DFT results

formula; symmetry; system; theory; work function [eV]
Heusler Rh2MnGe; Fm-3m; (110) surface; r2SCAN meta-GGA; 4.68
Cr4Pd; I4/m, No. 87; (1 3 0) surface; r²SCAN+rVV10; 4.02
Mn2Cu3Ga; R-3m, No. 166; (20-25) surface; r2SCAN meta-GGA; 4.12
Ca5P3; C2/m, No. 12; (1 3 0) surface; r²SCAN+rVV10; 2.80
Ta2Mo2C3; R-3m, No. 166; (01-18) surface; r2SCAN meta-GGA; 3.81
zinc blende CrTe; -; (1 1 0) surface; r2SCAN meta-GGA; 5.01
Th4ScCoPd14; C2/m; (001) surface; r2SCAN meta-GGA; 4.08
CmNi; Cmcm, No. 63; (0 1 0) surface; r2SCAN meta-GGA; 2.60
LiFe2Mo3N6; Cmcm, No. 63; (0 0 1) surface; DFT (PBEsol); 3.29
RbCdInBi2; P2_1/m, No. 11; (0 0 1) surface; r²SCAN+rVV10; 1.50
Co2HfAl; Fm-3m; (110) surface; r2SCAN meta-GGA; 4.32
YPd4Au7; P-1; (01-2) surface; r2SCAN meta-GGA; 4.70
LuReN3; Pnma; (001) surface; r2SCAN meta-GGA; 3.79
Mn2PdPt; Cmmm, No. 65; (0 2 1) surface; r2SCAN meta-GGA; 4.78
FeRu3; P6_3/mmc, No. 194; (10-13) surface; r2SCAN meta-GGA; 4.57
W3B; R-3c; (11-23) surface; r2SCAN meta-GGA; 4.86
MoCo; P2_1/m, No. 11; (1 0 -2) surface; DFT (PBEsol); 4.31
ScPtZn2; Pmmn; (021) surface; r2SCAN meta-GGA; 4.15
NiPd2Ag; P4/mmm; (103) surface; r2SCAN meta-GGA; 4.57
Sc2FeRh; Fm-3m, No. 225; (1 1 0) surface; r2SCAN meta-GGA; 3.80
LiMgHf2Ir2AlSn; R3m, No. 160; (11-20) surface; r2SCAN meta-GGA; 3.17
YMnCoSi2; P4/nmm, No. 129; (1 0 3) surface; r2SCAN meta-GGA; 3.96
CaIn2Sb2; R-3m, No. 166; (10-11) surface; r²SCAN+rVV10; 3.94
Cr2TiCN2; P-3m1; (01-12) surface; r2SCAN meta-GGA; 3.74